Relaxed structures from a DFT study of an extra C atom in amorphous W64B20N16

They can include metastable forms, forms that only their symmetry keeps from distorting, and reference structures, such as a clean host or a free molecule. Many lattices were held, and may come from another functional. Learned potentials proposed many of the starting structures, and made any amorphous part.

A cell of the glass (22 B, 18 N and 70 W atoms), relaxed in r2SCAN:
110
Lattice="11.2352 -0.11 0.1272 -0.1084 11.122 -0.0003 0.1273 0.0018 10.972" pbc="T T T"
W 0.497 0.391 0.06
N 8.283 5.05 0.128
W 8.189 2.926 0.294
N 0.436 9.4 0.295
W 0.319 7.31 0.665
W 4.181 5.658 1.017
W 3.176 0.716 1.126
N 2.643 4.219 1.095
W 10.202 4.725 1.051
B 10.09 1.814 1.163
W 6.141 7.608 1.317
W 9.779 9.568 1.257
W 1.046 2.745 1.416
B 7.598 9.282 1.607
W 5.412 10.289 1.595
W 8.096 0.443 1.652
W 5.914 2.264 1.664
W 7.153 5.01 1.816
W 3.035 7.921 1.965
N 5.408 4.212 2.216
W 1.145 9.918 2.246
W 1.606 5.472 2.439
N 4.8 6.857 2.688
W 8.837 7.452 2.679
N 6.385 0.592 2.786
W 3.669 3.426 2.847
B 10.762 6.114 2.773
B 0.742 7.581 2.877
B 3.259 10.359 2.946
W 10.661 0.436 3.097
W 8.535 2.696 3.082
B 6.911 8.798 3.107
B 8.472 9.806 3.162
N 1.672 3.384 3.358
W 4.753 8.837 3.824
W 4.712 0.854 3.865
W 2.034 1.317 3.854
W 8.925 5.129 3.894
W 10.935 3.305 4.009
W 6.525 6.698 4.002
W 6.043 4.01 4.193
W 10.419 8.93 4.166
W 3.907 5.948 4.267
W 7.692 0.449 4.467
N 1.96 5.672 4.548
W 1.927 8.548 4.52
B 9.765 1.475 4.711
N 7.318 2.494 4.734
B 3.29 10.435 4.843
W 0.111 6.303 4.857
B 4.21 2.866 4.952
W 7.538 9.049 5.24
N 7.459 5.244 5.276
W 2.127 3.831 5.354
W 1.098 10.727 5.611
B 3.697 8.709 5.731
W 8.607 6.784 6.048
N 9.437 8.785 6.043
W 5.211 10.348 6.134
W 9.691 10.803 6.121
W 5.944 1.991 6.202
W 0.116 2.117 6.205
W 8.684 2.502 6.242
W 2.491 6.717 6.403
W 3.325 1.404 6.497
W 5.307 7.485 6.496
W 4.288 4.524 6.663
N 10.352 6.354 6.836
W 0.002 8.328 6.797
N 6.609 9.105 7.229
W 6.892 4.893 7.254
N 2.075 11.05 7.438
N 8.819 3.974 7.482
W 2.767 9.178 7.624
W 7.455 0.073 7.675
W 0.279 5.145 7.741
B 5.082 0.579 7.913
B 9.549 1.153 7.902
N 0.25 3.143 7.936
B 2.49 5.273 8.172
W 0.314 0.138 8.251
W 2.267 3.114 8.299
B 9.301 10.538 8.341
W 7.263 7.344 8.392
N 5.204 4.893 8.507
W 5.058 2.798 8.571
W 7.739 2.636 8.748
W 5.137 9.48 8.821
W 4.159 6.688 8.939
W 1.42 7.204 8.949
W 3.179 0.538 9.206
W 9.057 4.987 9.153
N 8.861 8.236 9.163
W 10.624 9.08 9.604
W 11 2.862 9.997
B 10.942 5.801 10.019
W 9.307 0.715 10.135
W 6.363 5.298 10.1
B 5.968 7.682 10.136
W 6.098 0.673 10.188
B 1.87 2.075 10.316
W 1.776 4.922 10.388
W 7.686 9.574 10.386
B 6.171 2.943 10.506
W 2.452 9.214 10.468
B 4.291 10.464 10.712
B 2.789 6.982 10.821
W 3.885 2.929 10.876
W 8.83 7.086 10.887
B 4.372 7.936 10.929

A cell of the glass with one added C atom (22 B, 1 C, 18 N and 70 W atoms), relaxed in r2SCAN:
111
Lattice="11.2352 -0.11 0.1272 -0.1084 11.122 -0.0003 0.1273 0.0018 10.972" pbc="T T T"
W 0.466 0.48 0.073
N 8.282 5.051 0.12
N 0.493 9.447 0.244
W 8.129 2.928 0.303
W 0.362 7.315 0.64
W 10.183 4.682 1.023
W 4.226 5.641 0.963
N 2.602 4.282 1.125
B 10.054 2.015 1.161
W 3.294 0.689 1.277
W 6.189 7.591 1.316
W 9.845 9.576 1.267
W 1.048 2.798 1.375
B 7.679 9.233 1.589
W 5.49 10.258 1.599
W 8.117 0.43 1.656
W 5.878 2.24 1.686
W 7.156 4.984 1.821
W 3.129 7.919 1.876
C 1.335 0.813 2.075
N 5.406 4.204 2.212
W 1.215 9.806 2.199
W 1.667 5.643 2.41
B 10.755 5.964 2.743
N 4.862 6.838 2.685
W 8.999 7.429 2.712
N 6.387 0.579 2.811
W 3.648 3.491 2.886
B 0.366 7.632 2.89
B 3.38 10.148 2.904
W 10.652 0.436 3.083
W 8.478 2.687 3.104
B 6.986 8.761 3.099
B 8.491 9.797 3.153
N 1.619 3.474 3.341
W 4.836 8.764 3.841
W 4.687 0.742 3.916
W 8.891 5.086 3.915
W 2.1 1.482 4.033
W 10.89 3.305 4.007
W 6.578 6.676 3.997
W 5.996 3.997 4.203
W 3.908 5.974 4.244
W 10.418 9.044 4.24
W 1.912 8.464 4.436
W 7.668 0.434 4.489
N 1.933 5.762 4.531
B 9.744 1.474 4.705
N 7.262 2.471 4.746
W 0.056 6.334 4.804
B 3.284 10.286 4.803
B 4.145 2.806 4.964
W 7.565 9.035 5.241
W 2.102 3.902 5.345
N 7.436 5.221 5.297
W 1.122 10.714 5.595
B 3.687 8.645 5.699
W 8.572 6.763 6.08
N 9.441 8.798 6.096
W 5.214 10.303 6.146
W 5.916 1.975 6.236
W 0.108 2.134 6.18
W 8.65 2.505 6.234
W 9.689 10.834 6.159
W 2.496 6.72 6.416
W 5.328 7.467 6.508
W 3.302 1.379 6.574
W 4.286 4.522 6.655
N 10.335 6.356 6.811
W 0.02 8.331 6.779
N 6.626 9.079 7.231
W 6.86 4.854 7.252
N 8.806 3.971 7.474
N 2.052 11.039 7.468
W 2.823 9.211 7.597
W 7.421 0.052 7.684
W 0.284 5.184 7.689
B 5.057 0.556 7.948
B 9.502 1.167 7.924
N 0.209 3.195 7.882
W 0.304 0.173 8.246
B 2.491 5.269 8.158
W 2.235 3.114 8.254
W 7.294 7.346 8.417
B 9.274 10.56 8.388
N 5.184 4.876 8.516
W 5.026 2.793 8.595
W 7.711 2.64 8.752
W 4.167 6.686 8.923
W 1.428 7.211 8.929
W 5.154 9.451 8.868
W 9.018 5.016 9.124
N 8.923 8.2 9.149
W 3.155 0.559 9.296
W 10.641 9.117 9.594
W 10.944 2.915 9.927
B 10.94 5.773 9.991
W 6.365 5.297 10.087
B 6.004 7.668 10.133
W 6.097 0.668 10.193
W 9.34 0.756 10.159
B 1.79 2.212 10.247
W 1.775 4.92 10.358
W 2.476 9.185 10.398
W 7.752 9.58 10.357
B 6.121 2.932 10.527
B 4.317 10.441 10.747
B 2.811 6.966 10.805
W 3.825 2.925 10.918
W 8.861 7.095 10.908
B 4.427 8.006 10.884

A cell of the glass after its guest was taken out (22 B, 18 N and 70 W atoms), relaxed in r2SCAN:
110
Lattice="11.2352 -0.11 0.1272 -0.1084 11.122 -0.0003 0.1273 0.0018 10.972" pbc="T T T"
W 0.495 0.415 0.067
N 8.288 5.051 0.13
W 8.176 2.926 0.298
N 0.448 9.408 0.299
W 0.322 7.29 0.643
W 4.198 5.666 0.985
W 3.182 0.716 1.135
N 2.647 4.24 1.107
W 10.2 4.69 1.054
B 10.095 1.86 1.172
W 6.156 7.606 1.32
W 9.8 9.56 1.271
W 1.063 2.748 1.422
B 7.622 9.266 1.609
W 5.423 10.278 1.589
W 8.112 0.439 1.654
W 5.913 2.257 1.667
W 7.158 5.002 1.822
W 3.037 7.929 1.95
N 5.406 4.21 2.211
W 1.158 9.931 2.248
W 1.631 5.518 2.441
N 4.8 6.857 2.68
W 8.908 7.436 2.702
N 6.393 0.581 2.781
W 3.665 3.428 2.837
B 10.766 6.048 2.765
B 0.663 7.601 2.866
B 3.277 10.351 2.941
W 10.666 0.446 3.099
W 8.521 2.688 3.084
B 6.933 8.783 3.108
B 8.478 9.799 3.163
N 1.663 3.398 3.351
W 4.764 8.828 3.824
W 4.724 0.841 3.87
W 2.063 1.344 3.883
W 8.911 5.111 3.91
W 10.923 3.309 3.999
W 6.532 6.692 3.993
W 6.024 4.004 4.192
W 10.426 8.968 4.199
W 3.905 5.956 4.265
W 7.691 0.444 4.468
N 1.944 5.689 4.547
W 1.924 8.539 4.497
B 9.76 1.478 4.711
N 7.305 2.491 4.735
W 0.09 6.334 4.838
B 3.294 10.416 4.843
B 4.188 2.852 4.949
W 7.544 9.038 5.245
W 2.111 3.843 5.347
N 7.439 5.238 5.279
W 1.103 10.725 5.598
B 3.692 8.694 5.724
W 8.595 6.77 6.056
N 9.437 8.791 6.06
W 5.213 10.338 6.136
W 9.685 10.813 6.136
W 5.939 1.987 6.206
W 0.111 2.117 6.198
W 8.677 2.51 6.237
W 2.482 6.716 6.401
W 3.324 1.394 6.507
W 5.309 7.484 6.498
W 4.279 4.517 6.661
N 10.347 6.369 6.836
W 0.006 8.34 6.802
N 6.607 9.101 7.236
W 6.881 4.89 7.255
N 2.067 11.046 7.439
N 8.822 3.98 7.477
W 2.774 9.185 7.618
W 7.444 0.072 7.684
W 0.282 5.15 7.707
B 5.071 0.569 7.917
B 9.539 1.159 7.91
N 0.233 3.156 7.928
W 0.312 0.143 8.247
B 2.489 5.266 8.163
W 2.255 3.103 8.284
W 7.265 7.352 8.407
B 9.292 10.544 8.357
N 5.193 4.889 8.505
W 5.056 2.792 8.57
W 7.742 2.643 8.748
W 5.136 9.467 8.837
W 4.144 6.686 8.938
W 1.412 7.197 8.945
W 9.027 5.008 9.141
W 3.17 0.543 9.22
N 8.878 8.225 9.167
W 10.627 9.094 9.61
W 10.999 2.883 9.993
B 10.954 5.735 10.005
W 9.323 0.731 10.143
W 6.353 5.288 10.097
B 5.97 7.671 10.137
W 6.1 0.67 10.185
B 1.863 2.101 10.31
W 1.797 4.912 10.373
W 7.705 9.577 10.388
B 6.165 2.937 10.507
W 2.445 9.209 10.454
B 4.288 10.463 10.719
B 2.787 6.983 10.821
W 3.883 2.938 10.877
W 8.845 7.09 10.902
B 4.378 7.962 10.922

A cell of the glass after its guest was taken out (22 B, 18 N and 70 W atoms), relaxed in r2SCAN:
110
Lattice="11.2352 -0.11 0.1272 -0.1084 11.122 -0.0003 0.1273 0.0018 10.972" pbc="T T T"
W 0.506 0.391 0.042
N 8.253 5.071 0.11
W 8.232 2.935 0.302
N 0.447 9.427 0.286
W 0.316 7.329 0.615
W 3.172 0.744 1.105
N 2.609 4.225 1.137
W 10.172 4.895 1.099
W 4.145 5.656 1.054
B 10.102 1.743 1.165
W 9.767 9.582 1.216
W 6.117 7.614 1.298
W 1.034 2.761 1.44
W 8.094 0.451 1.639
B 7.585 9.301 1.579
W 5.408 10.303 1.588
W 5.913 2.28 1.664
W 7.146 5.011 1.803
W 3.051 7.945 1.943
N 5.397 4.229 2.217
W 1.18 9.939 2.232
W 1.512 5.511 2.469
W 8.744 7.474 2.601
N 4.787 6.872 2.691
B 0.871 7.69 2.737
N 6.383 0.601 2.783
W 3.663 3.442 2.857
B 10.75 6.399 2.907
B 3.309 10.389 2.876
W 10.624 0.365 3.089
W 8.537 2.711 3.098
B 6.885 8.825 3.087
B 8.492 9.815 3.152
N 1.679 3.413 3.404
W 4.73 8.821 3.808
W 4.709 0.853 3.876
W 2.051 1.342 3.891
W 8.972 5.162 3.9
W 10.957 3.237 4.032
W 6.523 6.701 3.99
W 10.447 8.78 4.063
W 6.039 4.021 4.191
W 3.913 5.982 4.311
W 7.676 0.444 4.465
N 1.934 5.874 4.546
W 1.895 8.402 4.586
B 9.764 1.435 4.713
N 7.317 2.499 4.729
B 3.263 10.379 4.767
B 4.18 2.89 4.958
W 0.025 5.936 5.06
W 7.52 9.05 5.219
N 7.463 5.248 5.253
W 2.062 3.927 5.401
W 1.108 10.678 5.58
B 3.682 8.771 5.734
W 8.614 6.789 6.032
N 9.451 8.747 5.968
W 5.194 10.357 6.127
W 9.714 10.748 6.08
W 5.941 2.008 6.201
W 0.12 2.081 6.233
W 8.695 2.482 6.249
W 3.317 1.431 6.496
W 2.492 6.706 6.499
W 5.284 7.492 6.501
W 4.286 4.536 6.663
W 11.232 8.185 6.944
N 10.314 6.32 6.958
W 6.9 4.884 7.234
N 6.608 9.119 7.204
N 2.097 11.05 7.403
N 8.822 3.954 7.5
W 7.47 0.083 7.638
W 2.761 9.169 7.648
W 0.304 5.034 7.72
B 5.096 0.599 7.91
B 9.559 1.121 7.868
N 0.272 3.036 8.007
W 0.324 0.097 8.213
B 2.511 5.241 8.214
W 2.293 3.09 8.339
B 9.295 10.522 8.319
W 7.249 7.353 8.362
N 5.219 4.897 8.498
W 5.078 2.814 8.583
W 7.73 2.634 8.754
W 5.147 9.501 8.808
W 4.17 6.686 8.947
W 1.405 7.165 8.961
N 8.844 8.258 9.118
W 3.186 0.536 9.2
W 9.095 4.957 9.179
W 10.617 9.059 9.57
B 11.011 5.637 10.025
W 9.33 0.726 10.113
W 11.021 2.909 10.081
W 6.368 5.317 10.101
B 5.982 7.693 10.12
W 6.108 0.684 10.183
B 1.91 2.058 10.37
W 1.819 4.915 10.411
W 2.462 9.222 10.448
W 7.674 9.61 10.354
B 6.197 2.954 10.518
B 4.3 10.484 10.703
B 2.799 6.995 10.805
W 8.738 7.108 10.85
W 3.915 2.958 10.895
B 4.382 7.917 10.909
